Simulation summary

According to rev-vdW-DF2, Ru(dmbd)(CO)2 adsorbed on Al-terminated RuAl(100) (dmbd: 2,3-dimethylbutadiene) has a minimum adsorbate–surface Ru–Al distance of 2.67 angstrom, a minimum Ru-Ru bond length between adsorbate and surface of 3.10 angstrom, a minimum adsorbate–surface C–Al distance of 2.25 angstrom, a largest C-C bond length inside the adsorbate of 1.52 angstrom, a max. Ru-C bond length (adsorbate) of 2.25 angstrom and a C–O bond length in the adsorbate of 1.17 angstrom.